Calculated properties

## YFeSi3 (I4mm)
r²SCAN results
shear strain at the peak stress: 30 %
ideal shear strength of the (001) planes along a: 12.69 GPa

## YPaC₂ (No. 166)
r²SCAN results
shear strain at the peak stress: 20 %
ideal shear strength of the (001) planes along a: 13.6 GPa